Calculated properties

Crystal & Symmetry & System & Functional & Remark & Result \\
\hline
3C-carborundum & - & interstitial H, net magnetization 1 μB (q = 0), 0 μB (q = -1), metastable geometry for q = 0 & DD-r²SCAN & one charge is never the lowest (negative U); such values missed their lab check & reorganization energy in charge state 0, from the optimized geometry of charge state -1 0.53 eV; mean number of phonons emitted (Huang–Rhys factor) on relaxing in charge state 0 from the charge -1 geometry 7.6; 1D effective phonon energy ħΩ, charge 0, 0/-1 CCD 65 meV; reorganization energy in charge state -1, from the optimized geometry of charge state 0 0.52 eV; mean number of phonons emitted (Huang–Rhys factor) on relaxing in charge state -1 from the charge 0 geometry 7.3; 1D effective phonon energy ħΩ, charge -1, 0/-1 CCD 66 meV \\
HfZrO4 & Pc & Sb on Hf's site, net spin 0 μB at charge +1 and 1 μB at charge 0 & DFT (r2SCAN) & one charge is never the lowest (negative U); such values missed their lab check & reorganization energy in charge state +1, from the optimized geometry of charge state 0 1.32 eV; mean number of phonons emitted (Huang–Rhys factor) on relaxing in charge state +1 from the charge 0 geometry 27; 1D effective phonon energy ħΩ, charge +1, +1/0 CCD 43 meV; reorganization energy in charge state 0, from the optimized geometry of charge state +1 1.31 eV; mean number of phonons emitted (Huang–Rhys factor) on relaxing in charge state 0 from the charge +1 geometry 31; 1D effective phonon energy ħΩ, charge 0, +1/0 CCD 37 meV \\
wurtzite gallium mononitride & - & complex formed by Fe at the Ga position and a native N interstitial, net magnetization 3 μB (q = +1), 4 μB (q = 0), metastable geometry for q = +1 & hybrid DFT (HSE06) & may be a broken-symmetry spin state; such values missed their lab check & reorganization energy in charge state +1, from the optimized geometry of charge state 0 0.65 eV; mean number of phonons emitted (Huang–Rhys factor) on relaxing in charge state +1 from the charge 0 geometry 13; 1D effective phonon energy ħΩ, charge +1, +1/0 CCD 44 meV; reorganization energy in charge state 0, from the optimized geometry of charge state +1 0.68 eV; mean number of phonons emitted (Huang–Rhys factor) on relaxing in charge state 0 from the charge +1 geometry 13; 1D effective phonon energy ħΩ, charge 0, +1/0 CCD 47 meV \\
diamond cubic elemental silicon & - & complex formed by a substitutional Bi impurity and interstitial Ni, overall spin moment 0 μB when the defect charge is +1, 1 μB when it is 0 & DD-r²SCAN & the pair isn't bound at some charges; such values missed their lab check & reorganization energy in charge state +1, from the optimized geometry of charge state 0 0.03 eV; mean number of phonons emitted (Huang–Rhys factor) on relaxing in charge state +1 from the charge 0 geometry 0.98; 1D effective phonon energy ħΩ, charge +1, +1/0 CCD 26 meV; reorganization energy in charge state 0, from the optimized geometry of charge state +1 0.02 eV; mean number of phonons emitted (Huang–Rhys factor) on relaxing in charge state 0 from the charge +1 geometry 0.92; 1D effective phonon energy ħΩ, charge 0, +1/0 CCD 23 meV \\
monoclinic HfO2 & P21/c & Si on Hf's site next to a vacancy of O, on the O site with 3 Hf neighbours at a mean 2.08 Å, net spin 1 μB at charge +1 and 0 μB at charge 0, in a metastable form at charge 0 & DFT (r2SCAN) & one charge is never the lowest (negative U); such values missed their lab check & reorganization energy in charge state +1, from the optimized geometry of charge state 0 1.72 eV; mean number of phonons emitted (Huang–Rhys factor) on relaxing in charge state +1 from the charge 0 geometry 49; 1D effective phonon energy ħΩ, charge +1, +1/0 CCD 31 meV; reorganization energy in charge state 0, from the optimized geometry of charge state +1 1.05 eV; mean number of phonons emitted (Huang–Rhys factor) on relaxing in charge state 0 from the charge +1 geometry 30; 1D effective phonon energy ħΩ, charge 0, +1/0 CCD 29 meV \\
β-trisilicon tetranitride & - & complex formed by O at the N position and interstitial H, N site with 3 Si ligands, mean bond length 1.74 Å, net spin moment 1 μB when the charge is -1 and 0 μB when it is -2, metastable geometry at charge -1 & DFT (r2SCAN) & one charge is never the lowest (negative U); it has rearranged away from the named sites; the pair isn't bound at some charges; such values missed their lab check & reorganization energy in charge state -1, from the optimized geometry of charge state -2 1.77 eV; reorganization energy in charge state -2, from the optimized geometry of charge state -1 1.94 eV \\
beta-gallium sesquioxide & C2/m, monoclinic & complex formed by C at the O position and an O-site vacancy, 3-fold Ga-coordinated O site (mean distance 1.91 Å) and 4-fold Ga-coordinated O site (mean distance 2.01 Å), total magnetic moment 0 μB for q = 0 and 1 μB for q = -1 & DFT (r2SCAN) & one charge is never the lowest (negative U); from an extrapolated curve; such values missed their lab check & reorganization energy in charge state -1, from the optimized geometry of charge state 0 2.94 eV \\
corundum (aluminum(III) oxide) & - & complex formed by C at the O position and interstitial H, overall spin moment 0 μB when the defect charge is +1, 1 μB when it is 0 & DD-r²SCAN & a lower electronic state was found; such values missed their lab check & reorganization energy in charge state +1, from the optimized geometry of charge state 0 2.01 eV; reorganization energy in charge state 0, from the optimized geometry of charge state +1 5.19 eV \\
alpha-quartz SiO2 & P3221 & Ge on Si's site next to a vacancy of O, net spin 0 μB at charge 0 and 1 μB at charge -1 & HISS & the same atoms are lower as another defect; such values missed their lab check & reorganization energy in charge state 0, from the optimized geometry of charge state -1 2.12 eV; mean number of phonons emitted (Huang–Rhys factor) on relaxing in charge state 0 from the charge -1 geometry 87; 1D effective phonon energy ħΩ, charge 0, 0/-1 CCD 21 meV; 1D effective phonon energy ħΩ, charge -1, 0/-1 CCD 23 meV; emission bandwidth at 0 K for hole capture by a center of charge -1 0.63 eV \\